Computed values

When monoclinic RbPBr₆ in C2/m ((001) in-plane biaxial strain of +3%) is calculated with rev-vdW-DF2 (remark: without LO-TO splitting), the highest zone-center phonon frequency is 318 cm⁻¹.

When tetragonal LaFeGe₃ in I4mm is calculated with r²SCAN (remark: without LO-TO splitting), the highest zone-center phonon frequency is 306 cm⁻¹.

We ran r²SCAN on tetragonal Pt₅GaP in P4/mmm (uniaxially strained by -3% along [110]) (remark: without LO-TO splitting) and found that its highest zone-center phonon frequency is 363 cm⁻¹.

When tetragonal Fr₂AgYBr₂Cl₄ in I4/mmm is calculated with GGA-PBEsol (remark: without LO-TO splitting), the highest zone-center phonon frequency is 266 cm⁻¹.